With SevenNet-0 (machine-learned potential), we obtain for gamma-Fe (remark: not the ground state) a bulk modulus K of 36 GPa. Measurements on Fe (Fm-3m) find a bulk modulus of 127 GPa (fcc, zero-pressure value from linear pressure fit, synchrotron X-ray diffraction).

With MACE-MPA-0 (machine-learned potential), we obtain for Nb₆InPb (space group Pm3̄) a volume per atom of 19 Å³/atom.

With DFT-PBEsol, we obtain for ordered Si₀.₅Sn₀.₅ (space group Cm) a formation energy from the elements of 0.1 eV per atom.

Calculations on SrSn₂Sb₂ (space group P3̄m1) with RPBE (remark: doubtful: it includes the strain energy of another functional's geometry) yield a formation energy from the elements of -0.3 eV per atom.

Calculations on TiHf2NbC4 (space group C2/m) (-0.8% biaxial strain in the (100) plane) with DFT-PBEsol yield a volume per atom of 11 Å³/atom.

With PET-OMat-S (machine-learned potential), we obtain for PtPd₂NiGe₄ (space group Pm) a Hill shear modulus of 43.97 GPa and an E_Hill of 118.1 GPa.

Calculations on PbIrPAs (space group P3m1) (ε_biax = +2% in the (0001) plane) with DFT-r2SCAN yield a strain perpendicular to the (0001) plane of -1.402 %.

With rev-vdW-DF2, we obtain for Sn₂AsBr (space group Amm2) (uniaxial [100] strain of -3%) a lattice parameter a of 4.128 Å, a unit cell dimension b of 4.407 Å, a c-axis lattice parameter of 12.07 Å, a calculated density of 5.933 g/cm³, a ⟨d_NN⟩ of 2.842 Å and a smallest first-neighbour distance of arsenic of 2.649 Å.

Calculations on WN (space group P6₃/mmc) (ε_biax = -1.5% in the (0001) plane) with DFT-PBEsol yield a DOS within ~0.2 eV of E_F of 0.306 states/eV per atom, a strain energy of 12.01 meV atom⁻¹ and a mean in-plane stress (negative in compression) of -13.23 GPa.

Calculations on WCrB8 (space group C2/m) (-4.5% biaxial strain in the (100) plane, other dimensions held) with DFT-PBE yield a DOS within ~0.2 eV of E_F of 0.096 states/eV per atom, a strain energy of 79.74 meV atom⁻¹ and a mean in-plane stress (negative in compression) of -38.40 GPa.

Calculations on ordered Hf₀.₆Zr₀.₄N (space group R3̄m) (-1.5% equibiaxial strain in (0001), other strain components zero) with vdW-DF-C09 yield a DOS within ~0.2 eV of E_F of 0.313 states/eV per atom, a strain energy of 10.77 meV atom⁻¹ and a mean in-plane stress (negative in compression) of -10.22 GPa.

Calculations on NaSn₃ (space group Pm3̄m) (+2.4% axial strain along [001] at fixed cross-section) with DFT-PBE (remark: doubtful) yield a mean Fermi speed of 6.906 10⁵ m/s.